DFT results

compound	space group	method	result
C$_{16}$H$_{20}$Cl$_2$FeMnN$_6$O$_2$	P$\bar{1}$	r2SCAN+rVV10	Bader volume averaged over Cl sites 31.0 Å³
VFeTe$_4$	Pmn2$_1$	r2SCAN+rVV10	Bader volume averaged over Fe sites 12.1 Å³; Bader volume averaged over V sites 11.2 Å³; Bader volume averaged over Te sites 31.6 Å³
Nb2PdIn	Pmma	DFT (r2SCAN)	Bader volume averaged over Nb sites 16.9 Å³; Bader volume averaged over Pd sites 19.4 Å³; Bader volume averaged over In sites 17.9 Å³
herzenbergite (SnS)	-	r2SCAN+rVV10	Bader volume averaged over Sn sites 22.7 Å³; Bader volume averaged over S sites 26.4 Å³
Na$_6$Cu$_9$P$_8$O$_{32}$	P$\bar{1}$	r2SCAN+U	Bader volume averaged over Na sites 8.2 Å³; Bader volume averaged over Cu sites 10.6 Å³; Bader volume averaged over P sites 2.8 Å³; Bader volume averaged over O sites 14.4 Å³
Sn$_3$Au$_5$Ba$_2$	Ibam	DFT (r2SCAN)	Bader volume averaged over Ba sites 26.6 Å³; Bader volume averaged over Au sites 27.0 Å³; Bader volume averaged over Sn sites 23.2 Å³
VHf$_3$P$_4$	P3m1	DFT (r2SCAN)	Bader volume averaged over Hf sites 13.1 Å³; Bader volume averaged over V sites 10.2 Å³; Bader volume averaged over P sites 22.0 Å³
C$_7$H$_8$BrNO$_2$S	P2$_1$/c	r2SCAN+rVV10	Bader volume averaged over C sites 10.8 Å³; Bader volume averaged over H sites 5.8 Å³; Bader volume averaged over O sites 18.4 Å³; Bader volume averaged over N sites 13.9 Å³; Bader volume averaged over S sites 5.7 Å³; Bader volume averaged over Br sites 35.0 Å³